{"compound": "AlSb2BiTe5", "space_group": "P3m1", "method": "rev-vdW-DF2", "remark": "doubtful: the average over energy may be far from the value at the Fermi level itself, and can even change the other way", "DOS near EF (about ±0.4 eV) [states/eV per atom]": 0.328}